First-principles data

r2SCAN with spin–orbit coupling gives CdIn4As4S (R3m, No. 160) (remark: The undoped crystal's own electrons and holes change the coefficient by 10 μV/K or more up to 10¹⁸ per cm³ at 300 K, up to 10¹⁹ at 600 K and up to 10²⁰ at 900 K, and the second set's often at heavier doping and lower temperature too. Those values, of which some even have their sign reversed, hang on the gap, and on giving electrons and holes the same relaxation time. r2SCAN usually makes a gap too narrow. HSE06 gives these bands a gap of 0.39 eV) an intrinsic carrier conc. (T = 300 K) of 1.3e+17 cm⁻³, an intrinsic carrier conc. (T = 600 K) of 1.1e+18 cm⁻³ and an intrinsic carrier conc. (T = 900 K) of 3.3e+18 cm⁻³.
r2SCAN+rVV10 gives ordered SrSe0.25S0.75 (C2/m, No. 12) (at 600 kelvin) a median phonon MFP for thermal transport of 21 nm, a thermal-conductivity-weighted median phonon group velocity of 2.5 km s⁻¹ and a median lifetime of heat-carrying phonons of 8.1 ps.
DFT-r2SCAN predicts that LaPt2B (P6222) has a temperature coefficient of resistivity at room temperature of 0.36 % per K, a specific electrical resistance at 77 K of 9.7 micro-ohm cm, a resistivity of a 8 nm nanowire along the most favorable of the three axes at room temperature of 56 micro-ohm cm, a current-weighted MFP at room temperature of 6.3 nm, a Drude momentum relaxation time at room temperature of 14 fs and a Wiedemann–Franz electronic thermal conductivity at room temperature of 15 W/mK.
r2SCAN+rVV10 and r2SCAN gives SrCa3Se4 (Cmmm, No. 65) a frequency of the strongest IR mode of 172 1/cm, a maximum IR mode intensity of 612 km/mol, a ΣI_IR of 2184 km/mol and a highest infrared-active longitudinal optical mode frequency of 262 1/cm.